Computed values

formula	space group	theory	remark	E_f [eV atom⁻¹]
NbSSe	P-3m1	SCAN	doubtful: it includes the strain energy of another functional's geometry	-1.01
NiPtV	Imm2	r2SCAN	doubtful: it includes the strain energy of another functional's geometry	-0.43